First-principles data

crystal; space group; theory; states at the Fermi level per eV per atom of its element (Ti 3d); states at the Fermi level per eV per atom of its element (Pd 4d); states at the Fermi level per eV per atom of its element (Ag 4d)
AgPdTi4; P4/mmm, no. 123; DFT-r2SCAN; 0.47; 0.17; 0.038